ordered Ga<sub>0.75</sub>Al<sub>0.25</sub>P in P-4m2; PBEsol; calculated smallest direct gap 1.490 eV
Pb<sub>2</sub>Pt in Fm-3m; SCAN; energy of formation -0.23 eV/atom
IrTa<sub>2</sub>Ti<sub>3</sub> in R-3m; SevenNet-0 (machine-learned potential); bulk modulus 162 GPa
AlBSe<sub>4</sub>Zn in I-4; HSE06; mean electron mass 0.22 m_e
AlInNa<sub>2</sub>S<sub>3</sub>Se in P1; r²SCAN (remark: without LO-TO splitting); top optical phonon 444 cm-1
CoSrZn<sub>6</sub> in P4/mmm; PBEsol+SOC; density of states within about 0.2 eV of the Fermi level 0.705 states/eV per atom; largest spin moment on one atom 0.769 μB; largest orbital moment on one atom, in size 0.068 μB
KO<sub>3</sub>Ru in P2<sub>1</sub>/m; PBEsol (remark: doubtful); bulk modulus 65 GPa
Ca3YLu2Rh6 in Cmmm; PET-OMat-S (machine-learned potential); lowest optical phonon at the zone centre (negative if imaginary) 71.53 cm⁻¹
ordered Sn<sub>0.25</sub>Ge<sub>0.125</sub>Si<sub>0.625</sub> in P-42m; PBEsol (remark: without LO-TO splitting); top optical phonon 435 cm-1
Ba2CrSbO6 in Fm-3m, +0.75% biaxial strain in the (111) plane; PET-OMat-S (machine-learned potential); lowest optical phonon at the zone centre (negative if imaginary) 116.9 cm⁻¹
RbYSe2 in R3m; r²SCAN; energy of formation -2.03 eV/atom
ordered Zn<sub>0.25</sub>Cd<sub>0.75</sub>S in P-43m; SevenNet-l3i5 (machine-learned potential); volume 24.6 Å³/atom